Computed values

Within r²SCAN + T-matrix and Boltzmann transport, Al on C's site in 4H-SiC (space group P63mc) (4H polytype, hexagonal (h) C site, charge +4, 1 unpaired electron, Al relaxed off the site, like an interstitial beside a vacancy, no free-carrier scattering, 1e20 defects/cm³, averaged over directions) (remark: this method missed its lab check on dopants that give free carriers; the defect's scattering is probably a little low; leaves out scattering by the defect's spin or reorientation; rough, as its electronic state depends on the k-points) is found to have a phonon thermal conductivity degradation (T = 300 K) of 70 % and an increase in inverse thermal conductivity at room temperature of 5.5 m K/kW.
The point defect Ni_Al in cubic AlAs (neutral defect with 3 unpaired electrons, concentration 1 × 10²⁰ cm⁻³) was studied in PBEsol (partly with r²SCAN force constants) + T-matrix and Boltzmann transport (remark: the same calculation in r2SCAN missed its lab check; leaves out scattering by the defect's spin or reorientation), where its phonon thermal conductivity degradation (T = 300 K) equals 34 % and its increase in inverse thermal conductivity at room temperature equals 7.3 m K/kW.
Within r²SCAN + T-matrix and Boltzmann transport, the point defect Mg_Sn in rutile SnO2 (charge state -1, 1 unpaired electron, free-carrier scattering neglected, defect concentration 1×10²⁰ cm⁻³, directionally averaged) (remark: this method missed its lab check on dopants that give free carriers; the defect's scattering is probably a little low; leaves out scattering by the defect's spin or reorientation; the change in the bonds probably reaches beyond the atoms calculated; sensitive to a small gap between the defect's levels) is found to have a phonon thermal conductivity degradation (T = 300 K) of 31 % and an increase in inverse thermal conductivity at room temperature of 9.6 m K/kW.
The point defect B_O in B1 MgO (neutral defect with 3 unpaired electrons, concentration 1 × 10²⁰ cm⁻³) was studied in r²SCAN + T-matrix and Boltzmann transport (remark: this method missed its lab check; leaves out scattering by the defect's spin or reorientation), where its phonon thermal conductivity degradation (T = 300 K) equals 15 % and its increase in inverse thermal conductivity at room temperature equals 3.2 m K/kW.